Calculated properties

According to ωB97M-V//r²SCAN+rVV10, the ligand transfer F* + GeCl4 → Cl* + GeFCl3, which hands Cl to a top Al atom (originally bonded to 6 F) on six-coordinate site of α-AlF$_3$(01$\bar{1}$2) (1.92 nm² slab cell) (remark: not checked against measurements) has an initial-state adsorption energy E$_{ads}$ (negative values indicate binding) of -0.71 eV, an E$_{rxn}$, isolated reactants to isolated products of 0.41 eV, an energy of the adsorbed product state with respect to the separated reactants of -0.97 eV and a ΔE$_{des}$ of the gaseous product of 1.37 eV.
At the a collision-limit estimate on r²SCAN-D4//PBE0-D3(BJ) level, the gas-phase reaction FeCpI(CO)2 → FeCpI(CO) + CO (remark: not checked against measurements; a ground state's spin is unsure) shows a common logarithm of an upper bound on the high-pressure-limit rate constant in s⁻¹ at 200 °C of 1.4, a common logarithm of an upper bound on the high-pressure-limit rate constant in s⁻¹ at 300 °C of 4.5 and a common logarithm of an upper bound on the high-pressure-limit rate constant in s⁻¹ at 400 °C of 6.6.
According to RPBE, SiH$_3$Cl/c-TaN(100), clean surface, distorted (coverage 0.65 per nm², reacted: split into SiH2 (on N and Ta), H (on Ta) and Cl (on Ta), 1 Si-H and 1 Si-Cl bonds opened) (remark: the same calculation in r2SCAN+rVV10 missed its lab check; the thin slab distorts; the surface is metastable, as it has a lower form; other products may be lower) has a reactive adsorption energy from the gas (negative if exothermic) of -1.36 eV.
At the PBEsol on rescaled r²SCAN geometries level, cleavage on the (11-20) plane of Al2O3 [R-3c] (corundum-type structure, cut between atomic planes 0.54 Å apart, with O outermost on both sides) (remark: not checked against measurements) shows a relaxed work of separation W$_{sep}$ in the 1×1 surface cell (both surfaces combined) of 4.31 J/m2, an unrelaxed work of separation (both surfaces combined) of 5.71 J/m2 and a rigid-block cohesive strength estimated at the separation of maximum traction in r2SCAN of 46.7 GPa.
According to HISS, H interstitial near the Al$_2$O$_3$–Si(001) interface (0.2 Å into the Si from interface 2, the lower (001) face of Si against Al2O3, bonded to 1 O at charge +1, bonded to 1 Si at charge -1) (remark: one site in one model; shallow levels aren't counted; its depth differs with its charge) has an equilibrium charge state at E$_F$ = E$_{VBM}$ of Si of 1 e and a stable charge state at the Si CBM of -1 e.
According to scalar-relativistic r²SCAN, an isolated pair of neutral F and Ti atoms (lowest electronic state found, spin-unrestricted) has a total spin squared ⟨S²⟩ at an interatomic distance of 0.9 Å of 3.75, a total spin squared ⟨S²⟩ at an interatomic distance of 1 Å of 3.75, a total spin squared ⟨S²⟩ at an interatomic distance of 1.1 Å of 0.76, a total spin squared ⟨S²⟩ at an interatomic distance of 1.2 Å of 0.76, a total spin squared ⟨S²⟩ at an interatomic distance of 1.3 Å of 0.77 and a total spin squared ⟨S²⟩ at an interatomic distance of 1.4 Å of 3.75.
At the r²SCAN-D4//ωB97X-D3(BJ) level, dissociative electron capture by gaseous Ru(CO)$_2$(NH$_3$) to form the Ru(CO)(NH$_3$)⁻ anion and neutral CO (remark: not checked against measurements) shows a 0 K thermochemical limit for the reaction of 1.41 eV.
At the r²SCAN + a Boltzmann size-effect model level, 211 MAX phase AlCNb$_2$ ((10$\bar{1}$1) surface orientation, [$\bar{1}$2$\bar{1}$0] transport direction, no grain boundaries, purely diffuse surface scattering) (remark: not checked against measurements; its bulk resistivity comes from a calculation that missed its lab check) shows a film resistivity ρ at t = 5 nm, T = 295 K of 20.6 μΩ-cm, a film resistivity ρ at t = 10 nm, T = 295 K of 16.5 μΩ-cm and a film resistivity ρ at t = 20 nm, T = 295 K of 14.2 μΩ-cm.